Computed values

1. amorphous 10:1:1 indium-gallium-zinc oxide, Ga atom (with a share of the trapped electrons; neighbours O at 1.84, 1.88 and 1.91 Å; nearest metal In at 2.86 Å; 1.61 Å from the defect) at an O vacancy with one H 2.7 Å away (charge -1; as H on metal; the missing O was bonded to 3 In; the metals nearest to the vacant site are Ga at 1.6 Å, In at 2.1 Å, In at 2.1 Å, In at 2.2 Å and In at 3.9 Å): r2SCAN (remark: such values missed their lab check; a learned potential made the glass; it may ionize in a larger cell; metals trap two of the electrons, and in HSE06 such forms are almost never as stable as charge +1; the sign means little, as η is near 1) ⁷¹Ga C_Q -12.9 MHz, EFG tensor asymmetry 0.85
2. the reaction Mo((CH3)3CN)2(N(CH3)2)2* → Mo(CH3C(CH2)(CH3)N)((CH3)3CN)(N(CH3)2)2* + H* on Si-terminated tetragonal MoSi2(112) precovered with 1.8 (CH3)3CN per nm², 1.65 nm² cell: rev-vdW-DF2 (remark: this method missed its lab check on clean surfaces' barriers; the surface itself rearranges) activation energy from the adsorbed reactant 2.04 eV, saddle-point energy with respect to the gaseous reactant 0.54 eV
3. Ni dissolved interstitially in a-Si:H with 10% H, charge state 0, averaged over cells: r2SCAN (remark: not checked against measurements; a learned potential made the glass; a saddle is unconfirmed) activation barrier for moving 10 Å from the ground-state site 1.24 eV
4. gaseous CrO2(OiPr)2, name: diisopropoxodioxochromium: binary-encounter-Bethe (BEB) theory on Hartree-Fock orbitals with an ωB97M-V threshold (remark: not checked against measurements; its ionization threshold is unsure) total electron ionization cross section at 100 eV 22.4 Å², total electron ionization cross section at 200 eV 18.9 Å², total electron ionization cross section at 500 eV 11.6 Å², total electron ionization cross section at 1000 eV 7.20 Å²
5. Q³ α-cristobalite SiO2(101) surface (4.9 SiOH nm⁻²), band of the Hf-O stretch of OH bonded to Hf and Zr (one mode per cell) at the reacting site after the step Zr-O-H* + HfCl4 → Zr-O-HfCl3* + HCl (earlier: ZrCl4 binds at O-H and loses Cl as HCl, then H2O replaces the grafted group's Cl with OH, releasing HCl (three times)), cell covering 1.6 square nanometres: PBEsol (remark: not checked against measurements; the product may have lower forms; less sure, as it couples to atoms that were held; rough, from few k-points) sum of the two in-plane components of the infrared intensity per cell 18 km/mol
6. cubic diamond (carbon), N_{C}–Vac_{C} center, μ_tot(q = 0) = 1 μB, μ_tot(q = -1) = 2 μB: HISS (remark: may be a broken-symmetry spin state; this method missed its lab check) ε(0/-1) − E_v 3.10 eV, E_c − ε(0/-1) 2.92 eV
7. hydroxylated α-Al2O3(0001), with 15.3 bridging OH per nm², band of the O-H stretch of hydrogen-bonded OH bonded to two Al (one mode per cell) at the reacting site after the step Ru(dmbd)(CO)3 → Ru(dmbd)(CO)2* + CO (dmbd = 2,3-dimethylbutadiene), 1.4 nm² cell: r²SCAN+rVV10 (remark: such values missed their lab check in r2SCAN+rVV10; the product may have lower forms; rough for a hydrogen-bonded group) anharmonic wavenumber estimated from a Morse potential 3451 cm⁻¹
8. a-HfO2, initially bare, after adding HCl at 2.5 nm⁻², recoil ejection of Hf from the surface, Hf kicked along the outward surface normal, bonded by 5 Hf-O and 2 Hf-Cl bonds, 1.56 Å beneath the topmost atom, 1.19 nm² supercell, T = 0 K: PBEsol on r²SCAN geometries (remark: not checked against measurements; a learned potential made the glass) energy to remove a neutral Hf atom to infinity without relaxation 23.58 eV
9. subsurface interstitial N under the Al/Ni-terminated NiAl(110) surface, the most weakly bound atom of an adsorbed layer of 5.7 N atoms/nm² (4 per cell), with the others left on the surface, most stable site up to 2.15 Å deep: rev-vdW-DF2 N z-coordinate relative to the top atoms of the clean slab (positive towards vacuum) -1.58 Å, minimum N–Ni interatomic distance 1.90 Å, minimum N–Al interatomic distance 1.95 Å, nearest-neighbor N–N distance between this atom and the rest of the layer 2.77 Å, QTAIM charge of N -1.95 e
10. product complex of the gas-phase protolysis IrF6 + CH3C(O)OH → Ir(CH3C(O)O)F5 + HF, quartet state: r²SCAN-D4//ωB97X-D3(BJ) (remark: not checked against measurements; strong spin-orbit coupling is left out) H − H(separated reactants) at 298 K 17.5 kJ/mol
11. CuCl (110), reaction Cu* + Cl* + H2O(g) → Cu(OH)* + HCl(g) at a top Cu atom (originally bonded to 3 Cl), simulation cell with a 1.60 nm² cross-section parallel to the surface: rev-vdW-DF2//r²SCAN+rVV10 (remark: not checked against measurements; the whole slab distorted, so it may not be the real surface) energy change on ligand uptake 0.86 eV
12. protonolysis reaction WClF5(g) + HCl(g) → WCl2F4(g) + HF(g): ωB97M-V//ωB97X-D3(BJ) (remark: this method missed its lab check on transition metals' reaction enthalpies) reaction enthalpy ΔH_r (298 K) 38.8 kJ/mol, Gibbs free energy of reaction at 100 °C and 1 bar 42.1 kJ/mol, Gibbs free energy of reaction at 200 °C and 1 bar 43.0 kJ/mol, Gibbs free energy of reaction at 300 °C and 1 bar 43.9 kJ/mol, Gibbs free energy of reaction at 400 °C and 1 bar 44.9 kJ/mol
13. solid Dy(C12H26N5)(C5H5)2 (C12H26N5 has SMILES CC(C)N=C(N=C(N(C)C)N(C)C)[N-]C(C)C), molecular solid crystallizing in P-1, primitive cell containing 2 formula units: rev-vdW-DF2 Dy-N bond length (avg.) 2.308 Å, Dy-C bond length (avg.) 2.673 Å, shortest nonbonded H...H distance between molecules 1.99 Å, minimum intermolecular C–H distance 2.71 Å, shortest nonbonded C...C distance between molecules 3.50 Å
14. Be and Ge co-doped wurtzite GaN (16.7% and 16.7% of cation sites, respectively), cell relaxed to zero stress, single Ga32Be8Ge8N48 SQS, lowest-energy polarization inversion path found with no imposed uniformity, 48 f.u.: HSE06 on r²SCAN+rVV10 geometries (remark: not checked against measurements) ferroelectric switching barrier 94.4 meV per formula unit
15. a single Mg adatom at an A step (with a square microfacet) of Ag(111): transition-state theory on PBEsol with r²SCAN+rVV10's prefactor (remark: the same calculation in r2SCAN+rVV10 missed its lab check on barriers) k_hop,down per path (T = 25 °C) 1.4e+06 s⁻¹, k_hop,down per path (T = 100 °C) 2.6e+07 s⁻¹, k_hop,down per path (T = 250 °C) 7.2e+08 s⁻¹, k_hop,down per path (T = 400 °C) 4.5e+09 s⁻¹
16. acetylacetone (enol) adsorbed on bare 4H-SiC(11-20), coverage 0.93 per nm², intact: HSE06-D3//r²SCAN+rVV10 (remark: the same calculation in r2SCAN+rVV10 missed its lab check; at best metastable, as a reacted form is lower in r2SCAN+rVV10) ΔE_ads (negative means binding) -4.04 eV
17. 2H-molybdenum(IV) selenide, Ag_{Mo} center, under the most favourable growth conditions for the dopant, Δμ_Ag = -0.16 eV and Δμ_Mo = -2.17 eV relative to the elemental phases: r²SCAN+rVV10 with HSE06 band edges (remark: not converged with the cell's size; not checked against measurements) ΔE_f(q = +1) with the Fermi energy at the VBM 3.35 eV
18. Zr on Ta's site in amorphous TaB2, mean over sites: r2SCAN (remark: a learned potential made the glass) atoms-in-molecules (AIM) charge on Zr 1.63 e, atoms-in-molecules (AIM) volume of Zr 11.6 Å3, μ(Zr) 0 μ_B, d_NN of Zr 2.29 Å
19. ZrO2(-111) (monoclinic, hydroxylated, bridging OH at 4.5 nm⁻²), O atom (bonded to C, and to Zr of the surface) of intact adsorbed acetone, at a coverage of 0.75/nm²: PBEsol ΔSCF on r²SCAN+rVV10 geometries (remark: its lab check passed, but had no case like this; a bond of the surface opens) E_B(O 1s) (adsorbate-free surface E_vac = 0, calibrated to one experimental line) 535.39 eV, binding energy offset of the oxygen 1s photoemission peak from the substrate's own peak 0.56 eV
20. wurtzite GaN (space group P63mc), Ca on Ga's site next to Sn on Ga's site, charge +1, spin 1/2, about C1 symmetry, nucleus: N with 4 Ga at 1.92 to 1.96 Å, 2.87 Å from the atom with the most spin: HSE06 ¹⁴N HFC principal value A_ii (lowest in magnitude) 0.59 MHz, nitrogen-14 hyperfine interaction tensor eigenvalue with the middle absolute value 0.60 MHz, largest-magnitude principal value of the ¹⁴N hyperfine tensor 10.9 MHz, core-polarization contribution to the ¹⁴N isotropic hyperfine coupling constant -3.39 MHz
21. isolated In atom on suspended defect-free single-layer 2H-MoS2, strained 6% biaxially in tension: r²SCAN+rVV10 (remark: this method missed its lab check) E_b at the lowest-energy site, relative to the free atom (positive = bound) 2.31 eV, transition-state energy relative to the isolated atom, for passage through the sheet 1.25 eV, formation energy at the most stable site, referenced to bulk In 0.33 eV, energy of the penetration transition state referenced to bulk In 3.89 eV
22. the aqueous oxidation of the Si-H bond of SiH-H on an edge of a ten-atom cage cut from silicon and capped with H, as on a (100) face (a cluster model of silicon) by H2O2 with NH3, 3 further explicit waters, etchant at 1 mol/L, its parts already together, multistep oxidation: B3LYP-D4/C-PCM (remark: this method missed its lab check) Gibbs free energy increase at 25 °C between the two points that define the ωB97M-V barrier 108.6 kJ/mol
23. MoS2 monolayer, etch step O3(g) → O (on 1 S) + O2 (near the surface, with no covalent bond to it) (O3 breaking its O-O bond), simulation cell with a 1.40 nm² cross-section parallel to the surface: transition-state theory on r²SCAN+rVV10 (remark: not checked against measurements; a spin crossing wasn't calculated) log10 of the rate of passing over the activation barrier in s⁻¹ per available site, gas reactant at 1 Torr, 25 °C -3.4, log10 of the rate of passing over the activation barrier in s⁻¹ per available site, gas reactant at 1 Torr, 250 °C -0.6, log10 of the rate of passing over the activation barrier in s⁻¹ per available site, gas reactant at 1 Torr, 600 °C 1.0, log10 of the surface reaction rate constant in s⁻¹ at 25 °C, from the adsorbed state 3.2, log10 of the surface reaction rate constant in s⁻¹ at 250 °C, from the adsorbed state 7.3, log10 of the surface reaction rate constant in s⁻¹ at 600 °C, from the adsorbed state 9.5
24. Cl-covered Ru(10-10) (6.5 Cl atoms per nm² on the terrace), etch step *RuO2Cl + *Cl → RuO2Cl2(g) (the Ru is an adatom, and takes Cl from the terrace), simulation cell with a 0.92 nm² cross-section parallel to the surface: r²SCAN+rVV10 (remark: not checked against measurements; a higher saddle may lie on the way; r2SCAN+rVV10's magnetism here may be an artefact; the product is barely a minimum; the saddle may be that of another motion) reverse activation energy from the adsorbed products 0.01 eV
25. indium zinc oxide (amorphous, 1 In per 2 Zn), In atom (bonded to 4 O; to 5 O without the defect; 2.75 Å from the defect) at an O vacancy holding one H (charge +1; as H on metal; the missing O was bonded to 2 In and 2 Zn; nearest metals Zn at 1.9 Å, In at 2.3 Å, Zn at 2.6 Å, In at 2.7 Å and Zn at 3.1 Å): r2SCAN (remark: such values missed their lab check, which had only other elements; a learned potential made the glass) quadrupole coupling constant C_Q of ¹¹⁵In -106 MHz, EFG tensor asymmetry 0.59
26. Ga dangling bond (backed by three As) with Mg in place of the Ga near the interface of Al2O3 on In0.5Ga0.5As(110), depth 0.8 Å in In0.5Ga0.5As, interface 2 = lower (110) In0.5Ga0.5As face meeting Al2O3: HISS (remark: one site in one model; a hybrid's energy for a metal is a doubtful reference; not checked against measurements) passivation reaction energy (negative if exothermic) exchanging atoms with hcp Mg and α-Ga (Fermi level at mid-gap of In0.5Ga0.5As) -0.38 eV
27. beta-Si3N4 (space group P63/m), C on Si's site next to C on Si's site, net spin 0 μB at charge -2 and 1 μB at charge -3, in a metastable form at charge -2: DD-r²SCAN (remark: it has rearranged away from the named sites; one charge is never the lowest (negative U)) configuration-coordinate difference ΔQ between the q = -2 and q = -3 equilibrium geometries 3.78 amu^½ Å, maximum atomic displacement between charge states -2 and -3 0.79 Å
28. step 1,3-cyclohexadiene* → cyclo[CH2CHCHCHCHCH]* + H* on Mo(110) bearing a precoverage of 5.3 Br atoms per nm², 1.12 nm² cell, chd: 1,3-cyclohexadiene: harmonic transition-state theory on RPBE//rev-vdW-DF2 (remark: the layer rearranges into a higher form than its reference, and a lower one may exist; any barrier to entering the layer is left out; may be too fast, as any rise to the separated fragments isn't counted) decadic logarithm of the reactive sticking coefficient at 300 °C in the absence of blocking by the layer -13.4
29. gaseous W(CO)4(py), name: tetracarbonyl(pyridine)tungsten: binary-encounter-Bethe (BEB) theory on G0W0 levels//ωB97X-D3(BJ) (remark: not checked against measurements) electron collisional ionisation rate coefficient in a Maxwellian plasma with kT_e = 2 eV 2.1e-15 m³/s, electron collisional ionisation rate coefficient in a Maxwellian plasma with kT_e = 3 eV 1.1e-14 m³/s, electron collisional ionisation rate coefficient in a Maxwellian plasma with kT_e = 5 eV 5.2e-14 m³/s, electron collisional ionisation rate coefficient in a Maxwellian plasma with kT_e = 10 eV 2.3e-13 m³/s
30. pyridine adsorbed on GaAs(110), with one OH on each top Ga and one H on each top As, molecular adsorbate, areal density 0.74 nm⁻²: r²SCAN+rVV10 (remark: the surface is metastable, as it has a lower form) minimum H-bond length, surface O-H···N (H···acceptor distance) 1.94 Å
31. gas-phase reaction MoO2(acac)2 + cyclo[NHSiH2NHSiH2] → MoO2(cyclo[NSiH2NHSiH2])(acac) + Hacac, second reactant: a molecular model of a silazane ring of two Si; surface modeled: silicon nitride; Hacac: acetylacetone (enol), acac: acetylacetonate: ωB97X-D3(BJ) bond length r(Mo–O) (reactant 1, reacting bond) 2.00 Å, Mayer bond order of the first reactant's reacting molybdenum–oxygen bond 0.95, Hirshfeld charge q_Mo in reactant 1 0.93 e
32. monoclinic gallia, K_{Ga} center, 4-coordinate Ga site, mean Ga–O bond length 1.84 Å, spin-only moments 4 μB (charge +2) and 3 μB (charge +1), charge +1 in a higher-lying local minimum: HISS (remark: the same atoms are lower as another defect; the spin is unsure; such barriers missed their lab check, and real ones can be far lower) electron capture barrier from Marcus theory (initial charge state +2) 1.80 eV